First-principles data

r2SCAN + spin-orbit coupling gives RhNi₂Ge in No. 123 a MAE/V of 0.50 MJ/m³, a magnetocrystalline anisotropy energy of 0.075 meV per magnetic atom, an anisotropy field of 5.4 T, a κ (magnetic hardness) of 3.38 and a BH_max limit of 11 kJ/m³.

r2SCAN + spin-orbit coupling predicts that Ga₃Fe₂La in No. 63 has a MAE/V of 0.51 MJ/m³ and a magnetocrystalline anisotropy energy of 0.17 meV per magnetic atom.

r2SCAN + spin-orbit coupling predicts that Cr2Ni6Ru in C2/m has a MAE/V of 0.0099 MJ/m³ and a magnetocrystalline anisotropy energy of 0.0016 meV per magnetic atom.

r2SCAN + spin-orbit coupling gives Ag₂Ni₇Ca₃ in No. 166 a MAE/V of 0.046 MJ/m³ and a magnetocrystalline anisotropy energy of 0.0076 meV per magnetic atom.

r2SCAN + spin-orbit coupling gives SnPt₆Cr in No. 123 a MAE/V of 4.44 MJ/m³, a magnetocrystalline anisotropy energy of 3.5 meV per magnetic atom, an anisotropy field of 37 T, a κ (magnetic hardness) of 7.73 and a BH_max limit of 19 kJ/m³.

r2SCAN + spin-orbit coupling predicts that CsScVI6 in P312 has a MAE/V of 0.017 MJ/m³ and a magnetocrystalline anisotropy energy of 0.042 meV per magnetic atom.

r2SCAN + spin-orbit coupling predicts that VS2 in R-3m has a MAE/V of -0.34 MJ/m³, a magnetocrystalline anisotropy energy of -0.12 meV per magnetic atom and a spin magnetization μ₀M of 0.22 T.

r2SCAN + spin-orbit coupling predicts that Na2MnF4 in Pbam has a MAE/V of 0.18 MJ/m³ and a magnetocrystalline anisotropy energy of 0.099 meV per magnetic atom.

r2SCAN + spin-orbit coupling predicts that TiNbPt6 in P4/mmm has a MAE/V of -0.10 MJ/m³ and a magnetocrystalline anisotropy energy of -0.038 meV per magnetic atom.

r2SCAN + spin-orbit coupling gives CoY₂Ge in No. 38 a MAE/V of 0.31 MJ/m³ and a magnetocrystalline anisotropy energy of 0.17 meV per magnetic atom.

r2SCAN + spin-orbit coupling gives Cr₆MgP₄ in No. 187 a MAE/V of 0.24 MJ/m³ and a magnetocrystalline anisotropy energy of 0.038 meV per magnetic atom.

r2SCAN + spin-orbit coupling predicts that Sr2CrZrO6 in I4/m has a MAE/V of -0.44 MJ/m³ and a magnetocrystalline anisotropy energy of -0.34 meV per magnetic atom.

r2SCAN + spin-orbit coupling gives CoFe₅ in No. 123 a MAE/V of -0.19 MJ/m³ and a magnetocrystalline anisotropy energy of -0.014 meV per magnetic atom.

r2SCAN + spin-orbit coupling gives VZrSi in No. 129 a MAE/V of -0.013 MJ/m³ and a magnetocrystalline anisotropy energy of -0.0039 meV per magnetic atom.

r2SCAN + spin-orbit coupling gives AlB2-type MnB₂ in No. 191 a MAE/V of -0.85 MJ/m³ and a magnetocrystalline anisotropy energy of -0.12 meV per magnetic atom.

r2SCAN + spin-orbit coupling gives GdLaO₂Te in No. 107 a MAE/V of 0.11 MJ/m³ and a magnetocrystalline anisotropy energy of 0.075 meV per magnetic atom.

r2SCAN + spin-orbit coupling gives In₂RhCo₂Sc₅ in No. 127 a MAE/V of -0.16 MJ/m³ and a magnetocrystalline anisotropy energy of -0.092 meV per magnetic atom.

r2SCAN + spin-orbit coupling gives Ru₂NiHfB in No. 123 a MAE/V of -0.086 MJ/m³ and a magnetocrystalline anisotropy energy of -0.012 meV per magnetic atom.

r2SCAN + spin-orbit coupling gives Pt₇Ni₅ in No. 25 a MAE/V of 1.27 MJ/m³, a magnetocrystalline anisotropy energy of 0.26 meV per magnetic atom, an anisotropy field of 6.5 T, a κ (magnetic hardness) of 2.59 and a BH_max limit of 47 kJ/m³.

r2SCAN + spin-orbit coupling predicts that IrPtSrO₆ in No. 149 (remark: may be wrong, to judge by measurements) has a MAE/V of 35.1 MJ/m³ and a magnetocrystalline anisotropy energy of 28 meV per magnetic atom.

r2SCAN + spin-orbit coupling gives SnCuMn₂Ge in No. 51 a MAE/V of 0.46 MJ/m³ and a magnetocrystalline anisotropy energy of 0.11 meV per magnetic atom.

r2SCAN + spin-orbit coupling gives phi-Al₁₀Mn₃ a MAE/V of 0.0029 MJ/m³ and a magnetocrystalline anisotropy energy of 0.0011 meV per magnetic atom.

r2SCAN + spin-orbit coupling gives ZnPt₉Co₂ in No. 123 a MAE/V of -0.71 MJ/m³ and a magnetocrystalline anisotropy energy of -0.39 meV per magnetic atom.

r2SCAN + spin-orbit coupling predicts that NiCoTi₆ in No. 139 has a MAE/V of -0.014 MJ/m³ and a magnetocrystalline anisotropy energy of -0.011 meV per magnetic atom.